First-principles data

Task: estimate the GGA-PBEsol result for a (010)-oriented surface of orthorhombic MnNi$_5$ [Cmmm, orthorhombic] (5.2 Å film).
Answer: density of states within about 0.2 eV of the Fermi level 1.498 states/eV per atom, spin polarisation near the Fermi level -0.92 % and largest spin moment on one atom 2.657 μB

Task: estimate the r²SCAN result for the (001) surface of Hf2CrN3 [Immm] (4.6 Å film).
Answer: mean distance to the nearest neighbour 2.140 Å, distance between the film's outermost nuclei 3.009 Å and shortest distance between two atoms 2.110 Å